Computed values

Zr_{Al}–Mg_{Al} in w-aluminium nitride (charge +1, spin 1/2, about Cs symmetry, nucleus: Al with 4 N at 1.87 to 1.91 Å, 1.91 Å from the atom with the most spin) was studied in r2SCAN on HSE06 geometries, where its ²⁷Al nuclear quadrupole coupling constant (NQCC) equals 4.85 MHz and its atomic spin population (Voronoi partitioning) equals -0.004 electrons. Os on Al's site in alpha-Al2O3 (R-3c) (charge +1, spin 1, about C1 symmetry, nucleus: Al with 6 O at 1.83 to 2.00 Å, 2.87 Å from the atom with the most spin) was studied in DD-PBE0 on HSE06 geometries (remark: not fully relaxed), where its ²⁷Al nuclear quadrupole coupling constant (NQCC) equals -2.73 MHz and its atomic spin population (Voronoi partitioning) equals 0.003 electrons.